First-principles data

PBEsol gives the yttrium manganese germanide YMnGe<sub>2</sub> [Cmcm] (remark: not the ground state) a B<sub>0</sub> of 98 GPa.
PET-OMat-S (machine-learned potential) predicts that Mn<sub>2</sub>CoPt<sub>2</sub>Fe<sub>3</sub> intermetallic [Amm2] has a B<sub>0</sub> of 154 GPa.
r2SCAN gives the lead lanthanum bismuth oxide Pb<sub>2</sub>LaBiO<sub>6</sub> [C2/m] a B<sub>0</sub> of 85 GPa.
MACE-MPA-0 (machine-learned potential) predicts that NbCu<sub>2</sub> intermetallic [I4/mmm] (lattice fixed to that of MoCu<sub>2</sub>) has a B<sub>0</sub> of 181 GPa.
PBEsol gives the potassium iridium sulfide KIrS<sub>2</sub> [P-3m1] a B<sub>0</sub> of 78 GPa.
PET-OMat-S (machine-learned potential) gives FeCo<sub>5</sub>Al<sub>4</sub> intermetallic [P4/mmm] a B<sub>0</sub> of 172 GPa.
SevenNet-l3i5 (machine-learned potential) predicts that Mn2IrCo2PdGa2 [P-4m2] has a B<sub>0</sub> of 183 GPa.
MACE-MPA-0 (machine-learned potential) gives CdH<sub>12</sub>TeO<sub>9</sub> [R3] a B<sub>0</sub> of 28 GPa.
Stillinger-Weber (force field) predicts that Cd<sub>3</sub>STe<sub>2</sub> [P3m1] has a B<sub>0</sub> of 48 GPa.
PBEsol gives FeCu12In3 [P4/mmm] a B<sub>0</sub> of 139 GPa.
LDA gives CaCd intermetallic [Pnma] a B<sub>0</sub> of 36 GPa.
r2SCAN predicts that RhCu<sub>3</sub>Al<sub>6</sub> intermetallic [P3m1] has a B<sub>0</sub> of 127 GPa.
PET-OMat-S (machine-learned potential) predicts that Ru<sub>2</sub>AgCu<sub>5</sub> intermetallic [P3m1] has a B<sub>0</sub> of 164 GPa.
PBEsol predicts that ScSb2O4Cl [P4/mmm, #123] (in the LuSb2O4Cl lattice) has a B<sub>0</sub> of 74 GPa.
MACE-MPA-0 (machine-learned potential) gives Al<sub>4</sub>BN<sub>4</sub>Sb [R3m] a B<sub>0</sub> of 114 GPa.
PET-OMat-S (machine-learned potential) predicts that NbRhAuZn intermetallic [I-4m2] has a B<sub>0</sub> of 163 GPa.